1. ordered Cd0.5Zn0.5Te (1 1 0) surface in I-42d: r2SCAN+rVV10 E_vac − E_CBM (semilocal DFT) 4.03 eV, ionization energy (IE) calculated with a semilocal XC functional 5.45 eV
2. TaMnGe in P-62m: r²SCAN compression modulus 161 GPa
3. lanthanum tantalate in P2/c: r2SCAN+rVV10 formation energy from the elements -3.57 eV per atom
4. CrP2O7 in P21: r2SCAN+U formation energy from the elements -2.30 eV per atom
5. AgCu15Mo8O32 in C2: r2SCANh magnetic moment per atom 0.00 Bohr magnetons per atom
6. Ni2Te4Br in C2/m: r2SCAN+rVV10 energy barrier for interlayer sliding 2.76 meV/Å², energy barrier for interlayer sliding at the more resistant gap if two exist 2.76 meV/Å²
7. Sc5SbTe4 (01-12) surface in R-3m: r²SCAN (remark: on (01−12), next to Sc) r2SCAN activation energy for dissociation of adsorbed H2 0.13 eV, H2 dissociation TS energy (r2SCAN) -0.11 eV, energy of dissociatively adsorbed H2 with adjacent fragments, using the r²SCAN functional -0.50 eV
8. CuHf4N3 (01-18) surface in R-3m: r²SCAN surface energy σ 1.65 J m⁻²
9. Ca5Al2Sb6 in Pbam: a fit to the RPA's screening (on r2SCAN's bands) screening parameter 1.16 Å⁻¹
10. Mg2IrGa3 in P63/mmc, (11-20) surface: r²SCAN work function φ 4.13 eV
11. Ti7Nb8SnC16 in P-1: r²SCAN formation energy from the elements -0.63 eV per atom
12. CuMnVO4 (1 0 0) surface in Cmcm: r2SCAN+U surface energy σ 0.67 J m⁻²
13. Au9Zn4 in I4/m: r²SCAN crystal density 15.82 g/cc, energy relative to competing phases 11 meV atom⁻¹, cohesive energy per atom 2.98 eV per atom, DOS at the Fermi level 0.27 per eV per atom
14. MgGa2GeN4 in I-42m, C interstitial defect (C_i): r²SCAN effective volume of one added carbon atom 14.3 Å^3, net spin moment change of the simulation cell after inserting one carbon atom 0.00 μ_B
15. CuCdVO4 in Cmcm: r2SCAN+U+rVV10 crystal density 5.57 g/cc, energy relative to competing phases 9 meV atom⁻¹
16. Hf7VO16 in P1: r2SCAN0 (remark: the magnetic order is undecided) magnetic moment per atom 0.04 Bohr magnetons per atom